Task: estimate the r²SCAN result for an As vacancy near the interface of Al2O3 on In0.5Ga0.5As(110) (7.1 Å into the In0.5Ga0.5As from interface 1, the upper (110) face of In0.5Ga0.5As against Al2O3, at a site bonded to 2 Ga + 2 In) (remark: one site in one model; shallow levels aren't counted).
Answer: stable charge across the gap of In0.5Ga0.5As 1 e